According to r²SCAN, SnGa₂GeP₄ (Fmm2, orthorhombic) has a calculated density of 4.413 g/cm^3, an avg. NN distance rNN of 2.384 Å, a cell length a of 7.687 Å, a unit-cell parameter b of 9.074 Å, a cell length c of 9.811 Å and a mean bond length between the Ga site and its 4 nearest neighbours of 2.430 Å.
Experimentally, Cu2In (P63/mmc) has a formation enthalpy of -24 kJ/mol (η). According to HSE, Ni2In-type Cu₂In (remark: doubtful: it includes the strain energy of another functional's geometry) has a ΔHf of 0.00 eV atom⁻¹.
According to PET-OMat-S (machine-learned potential), Ta₂NbB₄ (Immm, orthorhombic) has a bulk modulus of 280 GPa.
At the r²SCAN level, Pd₇Ni₂Sn₂Sb (P-3m1, trigonal) (at 12 GPa) shows a cell length a of 4.348 Å, a cell length c of 10.69 Å, a calculated density of 11.59 g/cm^3, an avg. NN distance rNN of 2.632 Å, a shortest center-to-vertex distance in the Sn coordination polyhedron of 2.645 Å and a longest Sn bond length in the first coordination shell of 3.125 Å.